DFT results

Formula	Case	Theory	Remark	Result
the gas-phase reaction Si(CH3)3(N(CH3)2) + HOSiH2OSiH2OH → Si(CH3)3(OSiH2OSiH2OH) + HN(CH3)2	second reactant: a molecular model of a pair of neighbouring silanols; surface modeled: silica	transition-state theory with Eckart tunneling on r²SCAN-D4//ωB97X-D3(BJ)	not checked against measurements; a proton relay through the neighboring OH wasn't searched, and can be far lower; part of the path wasn't followed, so the barrier may be higher	log₁₀ of the rate coefficient in cm³ molecule⁻¹ s⁻¹ at 100 °C in the high-pressure limit -20.6; log₁₀ of the rate coefficient in cm³ molecule⁻¹ s⁻¹ at 200 °C in the high-pressure limit -20.0; log₁₀ of the rate coefficient in cm³ molecule⁻¹ s⁻¹ at 300 °C in the high-pressure limit -19.6; log₁₀ of the rate coefficient in cm³ molecule⁻¹ s⁻¹ at 400 °C in the high-pressure limit -19.3
the gas-phase dissociative electron attachment e⁻ + Ni(MeCp)F → Ni(MeCp) + F⁻	-	r²SCAN-D4//ωB97X-D3(BJ)	not checked against measurements	thermodynamic threshold (T = 0 K) 2.31 eV